Simulation summary

Formula; Space group; Case; Functional; Energy difference ΔE with respect to the unstrained lattice [meV per atom]; Average in-plane stress (tensile positive) [GPa]
tetragonal TaWGeSi3; P4mm, no. 99; +0.8% isotropic strain within the (100) plane; PET-MAD-S 1.6 (machine-learned potential); 2.357; 3.206
wolframite-type InVO4; -; -0.75% isotropic strain within the (100) plane; PET-OMat-S (machine-learned potential); 0.931; -1.747